DFT results

formula & theory & remark & static dielectric constant \\
\hline
a-Si$_{57}$H$_{43}$ (1.706 g/cm3) & DFT (r2SCAN) & a learned potential made the glass & 8.488 \\
amorphous 60.6Al$_2$O$_3$-22.9Ta$_2$O$_5$-16.5TiO$_2$ (mol%) & DFT (r2SCAN) & a learned potential made the glass & 12.424 \\
amorphous 77TiO$_2$-23BaO (mol%) & DFT (r2SCAN) & a learned potential made the glass & 23.208 \\
amorphous 75.8ZnO-19.9In$_2$O$_3$-4.3Al$_2$O$_3$ (mol%) & DFT (r2SCAN) & a learned potential made the glass & 13.658 \\
a-Ge$_{19}$Si$_8$Te$_{66}$Se$_7$ & DFT (r2SCAN) & a learned potential made the glass & 20.918 \\
amorphous 27.8In$_2$O$_3$-40.3ZnO-11.1Ga$_2$O$_3$-20.8MgO (mol%) & DFT (r2SCAN) & a learned potential made the glass & 14.591 \\
a-Hf$_{0.61}$Al$_{0.22}$Si$_{0.17}$O$_{0.985}$N$_{0.604}$ & DFT (r2SCAN) & a learned potential made the glass & 16.771 \\
a-Si$_{12}$B$_{64}$C$_8$H$_{16}$ (2.343 g/cm3) & DFT (r2SCAN) & a learned potential made the glass & 13.755 \\
amorphous 48.1B$_2$O$_3$-51.9CaO (mol%) & DFT (r2SCAN) & a learned potential made the glass & 7.511 \\
amorphous 54.7Ta$_2$O$_5$-16.2Al$_2$O$_3$-29.1HfO$_2$ (mol%) & DFT (r2SCAN) & a learned potential made the glass & 15.587 \\
a-Si$_{63}$C$_{23}$H$_{14}$ (2.222 g/cm3) & DFT (r2SCAN) & a learned potential made the glass & 12.722 \\
amorphous 94.7SiO$_2$-5.3P$_2$O$_5$ (mol%) & DFT (r2SCAN) & a learned potential made the glass & 4.094 \\
amorphous Ge28Si10Se62 & DFT (r2SCAN) & a learned potential made the glass & 10.832 \\
a-Ge$_{36}$As$_{28}$Te$_{26}$S$_{10}$ & DFT (r2SCAN) & a learned potential made the glass & 21.126 \\
amorphous Ga80Sn12Si8 oxide & DFT (r2SCAN) & a learned potential made the glass & 11.135 \\
amorphous 84In$_2$O$_3$-11.3SnO$_2$-4.7Ga$_2$O$_3$ (mol%) & DFT (r2SCAN) & a learned potential made the glass & 16.706 \\
a-Hf$_{0.64}$La$_{0.36}$O$_{1.149}$N$_{0.447}$ & DFT (r2SCAN) & a learned potential made the glass & 23.692 \\
amorphous 50.9Ga$_2$O$_3$-30.9In$_2$O$_3$-18.2SnO$_2$ (mol%) & DFT (r2SCAN) & a learned potential made the glass & 14.177 \\
amorphous 91SiO$_2$-9GeO$_2$ (mol%) & DFT (r2SCAN) & a learned potential made the glass & 3.833 \\
amorphous Si40Ge16Te44 & DFT (r2SCAN) & a learned potential made the glass & 16.090 \\
amorphous Sn31Zn30In26Ga13 oxide & DFT (r2SCAN) & a learned potential made the glass & 15.375 \\
a-Si$_{0.6}$La$_{0.25}$Al$_{0.15}$O$_{0.755}$N$_{0.697}$ & DFT (r2SCAN) & a learned potential made the glass & 12.531 \\
a-As$_{40}$S$_{35}$Te$_{25}$ & DFT (r2SCAN) & a learned potential made the glass & 14.118 \\
amorphous Si66Al14Ti12B8 oxide & DFT (r2SCAN) & a learned potential made the glass & 5.228 \\
amorphous As23Ge5Se72 & DFT (r2SCAN) & a learned potential made the glass & 9.388 \\
amorphous 63SiO$_2$-37MgO (mol%) & DFT (r2SCAN) & a learned potential made the glass & 5.923 \\
amorphous 76Al$_2$O$_3$-24La$_2$O$_3$ (mol%) & DFT (r2SCAN) & a learned potential made the glass & 12.704 \\
a-Sb$_{17}$As$_{11}$Se$_{61}$S$_{11}$ & r²SCAN+rVV10 & a learned potential made the glass & 21.0 \\
amorphous 88.9SiO$_2$-11.1Al$_2$O$_3$ (mol%) & DFT (r2SCAN) & a learned potential made the glass & 4.249 \\
amorphous In47Sn28Al18Zn7 oxide & DFT (r2SCAN) & a learned potential made the glass & 15.098 \\
a-Si$_{0.65}$Al$_{0.3}$B$_{0.05}$O$_{0.627}$N$_{0.798}$ & DFT (r2SCAN) & a learned potential made the glass & 7.807 \\
amorphous 69.3HfO$_2$-30.7La$_2$O$_3$ (mol%) & DFT (r2SCAN) & a learned potential made the glass & 20.730 \\